clean AlAs(110), reaction Si2H6(g) → SiH3* + SiH3* (dissociative adsorption; SiH3 goes to the Al atom and SiH3 to the As atom) at two bonded surface atoms (bare Al and bare As), 1.36 nm² cell | r2SCAN+rVV10 (remark: charges from the smooth valence density) | QTAIM charge on the reacting As atom at the transition state -1.80 e | QTAIM charge on the reacting Al atom at the transition state 2.02 e